Computed values

- TlAuUNTe (P4/nmm), species: O2: r²SCAN energy liberated on incorporation of O2 7.85 eV per molecule, first-step O2 uptake by mass 2.0 %
- Ti2Ni5Pt (Cmcm), species: O2: r²SCAN energy liberated on incorporation of O2 8.13 eV per molecule, first-step O2 uptake by mass 4.9 %
- DyAgSb2 (P4/nmm): r²SCAN energy liberated on incorporation of O2 9.49 eV per molecule, first-step O2 uptake by mass 3.1 %
- Pd3Se2S4 (P-1): r²SCAN (remark: the crystal is unstable) energy liberated on incorporation of O2 3.11 eV per molecule